Within DFT (PBEsol), Y2Zn3 (space group Cmcm) is found to have a bulk modulus K of 68 GPa.
Within r2SCAN meta-GGA, the (1 3 0) Ta7W5 surface (space group Cmmm) is found to have a surface energy per unit area of 2.98 J/m².
Rh3Pb2S2 (space group R-3m) was studied in G0W0 from r2SCAN, where its hot-electron lifetime at 2 eV (G0W0) equals 5.8 fs, its G0W0 electron inelastic mean free path at 2 eV equals 3.1 nm, its G0W0 electron inelastic mean free path at 5 eV equals 1.3 nm, its G0W0 hole lifetime at 2 eV equals 4.2 fs and its hole IMFP at 2 eV (G0W0) equals 0.81 nm.
Within r2SCAN+rVV10, the (2 1 0) AgHg2BS4 surface (space group Pmn2_1) is found to have a surface energy per unit area of 0.38 J/m².
Ag2NiO2 (space group C2/m) was studied in r2SCAN meta-GGA (remark: the magnetic order is undecided), where its highest magnetic moment on any atom equals 0.88 μ_B, its μ_0M_s equals 0.00 T, its magnitude of the spin polarization at the Fermi level equals 0.00 % and its energetic preference for ferromagnetism over the lowest-lying alternative ordering equals 0.0 meV per magnetic atom.
Cu2MgSnTe4 (space group I-42m) was studied in r2SCAN+rVV10, where its κ_L along a at 300 K (BTE, r2SCAN) equals 6.54 W/(m K), its b-axis lattice thermal conductivity at 300 K from the Boltzmann transport equation with r2SCAN equals 6.54 W/(m K), its c-axis lattice thermal conductivity at 300 K from the Boltzmann transport equation with r2SCAN equals 5.23 W/(m K), its phonon MFP at 50% of cumulative κ_L at 300 K from the Boltzmann transport equation with r2SCAN equals 113.7 nm, its directionally averaged lattice thermal conductivity κ_l at 300 K for a monoisotopic composition (Peierls–Boltzmann equation, r2SCAN) equals 6.20 W/(m K) and its r2SCAN BTE 4ph share of heat-carrying phonon scattering at T = 300 K equals 18.1 %.
GdInO3 (space group P63cm) was studied in r2SCAN meta-GGA, where its phonon MFP at 50% of cumulative κ_L at 300 K from the Boltzmann transport equation with r2SCAN equals 132.7 nm and its r2SCAN BTE 4ph share of heat-carrying phonon scattering at T = 300 K equals 4.0 %.
Ag2SiS3 (space group P2_1/c) was studied in r2SCAN, at 300 K with vibrations, where its r2SCAN volume at 300 K including vibrational effects equals 21.89 Å³/atom.
the (0 1 0) Mn2CoAl2B2 surface (space group Cmmm) was studied in r2SCAN meta-GGA, where its surface energy per unit area equals 1.90 J/m².
Within r2SCAN+rVV10, MgInAlS4 (space group I-4) is found to have a bulk modulus K of 40 GPa.
Within isotropic Eliashberg theory in r2SCAN, ScZrRu2 (space group Fm-3m) is found to have a T_c (isotropic Migdal–Eliashberg) of 0.0 K.
Within r2SCAN+U+rVV10, VB2O4 (space group C2/c) is found to have a volume per atom of 8.0 Å³/atom.
Na2Mg3F8 (space group C2/m) was studied in r2SCAN+rVV10, where its bulk modulus K equals 58 GPa.
Within r2SCAN meta-GGA, the (2 1 2) TiGaAl2 surface (space group P4/mmm) is found to have an electron work function of 4.24 eV.
Within HSE06 hybrid DFT, Cu2ZnSiS4 (space group Pmn21) (temperature: 300) is found to have a HSE06 lattice thermal conductivity κ_lat in the c direction at 300 K from the phonon Boltzmann equation of 6.87 W/(m K).
Ra4Hf3TiO12 (space group P4/mmm) (carriers: holes) was studied in HSE06 without spin-orbit coupling, at 300 K, where its HSE06 hole DOS effective mass without spin-orbit coupling equals 8.58 m0.
ferroelectric LiTaO3 (space group R3c) was studied in r2SCAN, on the structure from HSE06, of the electrons alone, at long wavelengths, where its refractive index n (r2SCAN) equals 2.148 and its r²SCAN-calculated refractive index anisotropy Δn equals 0.010. In the lab, it shows a refractive index of 2.18 and a size of the birefringence of 0.006 (single crystal, at 589 nm).
Within r2SCAN meta-GGA, Mg2Cd5In5 (space group C2/m) is found to have a mass density of 7.11 g/cm3, a decomposition energy ΔE_d (compound minus competing phases) of 32 meV/atom, an atomisation energy per atom of 1.75 eV atom⁻¹ and a DOS at E_F of 0.37 per eV per atom.
The (311) surface of ScNi4P2 (space group P42/mnm) (no spin) was studied in r2SCAN meta-GGA, where its surface energy per unit area equals 1.92 J/m².
chalcopyrite MgSnAs2 (space group I-42d) was studied in r2SCAN+rVV10, where its computed Kane energy E_P of the lowest direct interband transition equals 3.87 eV.
CsLi3Te2 (space group C2/m) was studied in TASK, where its computed difference between the minimum direct gap and the fundamental gap with the TASK functional equals 0.21 eV.
Within r2SCAN meta-GGA, Hf2FeAl3 (space group R-3m) (wavelength: 633, thickness: 10) is found to have a yellowness (b*) of 1, a C*_ab of 1, a flat-surface solar absorptance of 44 %, a T_vis (daylight, 10 nm thick film) of 26 %, a hyperbolic bandwidth of 0.00 eV and a reflectance difference between polarizations at 633 nm of 5 points.
Within r2SCAN+U, TiV2O4 (space group Fd-3m) is found to have a r2SCAN+U BTE phonon MFP at 50% thermal conductivity accumulation at 300 K of 89.9 nm and a four-phonon contribution to the total scattering rate of heat-carrying phonons at 300 K (BTE, r2SCAN+U) of 7.0 %.
Hf3GeN (space group Cmcm) was studied in r2SCAN meta-GGA, where its bulk resistivity at room temperature equals 35.5 μΩ cm.